{"compound": "bulk Janus 3R-MoSSe", "system": "2D slab, 1L", "method": "PBE+rVV10L", "calculated Eg^dir [eV]": 1.623}
{"compound": "ZrO2", "space_group": "P42/nmc", "experimental value": "ZrO2 (tetragonal, P42/nmc): smallest direct gap = 5.87 eV (film, nanostructure, 5 nm layers in Al2O3 nanolaminate, Al2O3 absorption subtracted, optical transmission and reflection)", "method": "HSE06@PBE", "calculated Eg^dir [eV]": 6.205}